MoCp2 adsorbed on Mo/N-terminated β-Mo2N(001) | rev-vdW-DF2 | nearest surface N distance from adsorbate Mo 2.07 Å | shortest Mo_ads–Mo_surf distance 2.67 Å | nearest surface Mo distance from adsorbate C 2.26 Å | nearest surface Mo distance from adsorbate H 2.06 Å | longest Mo-C bond length in the adsorbate 2.37 Å | longest C–C bond in the adsorbed species 1.48 Å
amorphous Si3N4 with 4.3 NH2 and 4.3 NH per nm², with adsorbed MoF6, adsorbed as the whole molecule, 0.86 per square nanometre | r²SCAN+rVV10 (remark: the gap nearly closes, so it's sensitive to the cell and method; one small patch, and a learned potential made the glass; the surface is metastable, as it has a lower form; at best metastable, as a reacted form is lower in r2SCAN+rVV10) | minimum Mo-N distance between adsorbate Mo and surface N 2.32 Å | length of the shortest N-H···F H-bond, measured from the surface H atom to the acceptor 2.12 Å | largest Δd(Mo-F) on adsorption 0.046 Å